{"formula": "monoclinic Hf5ScN5", "sg": "C2/m, No. 12", "xc": "r2SCAN meta-GGA", "volume [Å³ per atom]": 13}
{"formula": "InIrO4", "sg": "P21/c", "xc": "r2SCAN+DMFT at 600 K", "remark": "with mostly assumed scattering", "paramagnet's electronic thermal conductivity at 600 K by DMFT [W/(m K)]": 8.3}
{"formula": "orthorhombic In2IrLa", "sg": "Pbcm, No. 57", "case": "(021) face", "xc": "r2SCAN meta-GGA", "surface energy [J/m²]": 1.0}
{"formula": "scheelite WSrO4", "xc": "perturbation theory (r2SCAN)", "electronic permittivity, as AMSET was given it": 3.3}